Computed values

(101) surface of α-cristobalite SiO2 with a single-silanol density of 4.9 nm⁻², N atom (in a molecule with no bond to the surface; bonded to 2 C and Hf; one of 4 alike) of intact adsorbed Hf(NEtMe)4, 0.61 nm⁻² coverage / HSE06 ΔSCF on r2SCAN+rVV10 geometries (remark: not checked against measurements; at best metastable, as a reacted form is lower) / core-level N 1s binding-energy shift (relative to N bonded to 2 C and Hf in gaseous Hf(NEtMe)4) 0.18 eV